First-principles data

[DFT (PBEsol)] Cs2Na2OAt2 [I4/mmm]: calculated bandgap energy = 1.23 eV
[DFT-LDA] ordered Mg0.25Cd0.5Hg0.25Te [P-42m], under 1 GPa: average volume per atom = 32.8 Å³/atom
[HSE06 hybrid DFT] PbCd3S4 [Cm], +1% biaxial strain in the (100) plane: longest center-to-vertex distance in the Cd coordination polyhedron = 2.683 Å, out-of-plane strain ε_⊥ for the (100) orientation = -0.419 %
[r2SCAN+rVV10] Cr3Ge4VZr4 [C2/m] (remark: doubtful: the cell and its end members may not have kept one structure): mixing energy relative to ZrVGe and ZrCrGe in the I4/mmm structure = -42.69 meV atom⁻¹
[r2SCAN meta-GGA] Na2O [P4_2/mnm]: maximum zone-centre vibrational frequency of the computational cell = 399.0 1/cm
[r2SCAN meta-GGA] AgSe2Y [P2/m]: density = 5.590 g/cm³, average nearest-neighbor distance = 2.697 Å, a-axis length = 6.955 Å, b-axis lattice constant = 4.191 Å, c lattice constant = 7.231 Å, lattice parameter β (conventional cell) = 90.70 degrees; vs experiment: AgSe2Y (orthorhombic, AgErSe2 type, P212121): density 5.79 g/cm³ (X-ray density)
[PET-OMat-S (machine-learned potential)] ordered Sn0.5Si0.5Se2 [I-4]: G_Hill = 8.25 GPa, VRH Young's modulus = 20.09 GPa, elastic tensor component C11 = 23.40 GPa, elastic tensor component C12 = -1.11 GPa, elastic tensor component C13 = 11.80 GPa, elastic tensor component C33 = 21.67 GPa
[PET-MAD-S 1.6 (machine-learned potential)] LaSeSiY [R3m]: formation energy per atom = -1.50 eV/atom